HfO2:(Si,Ti) in the polar Pca2₁ phase, on 6.25% and 6.25% of cation sites respectively, relaxed lattice parameters and positions (zero stress), one Hf28Si2Ti2O64 SQS, no configurational averaging / r2SCAN+rVV10 (remark: the polar phase is strongly distorted) / average Z*_Born(Si): 4.28 e / average Z*_Born(Hf): 5.21 e / average Z*_Born(Ti): 5.33 e / average Z*_Born(O): -2.58 e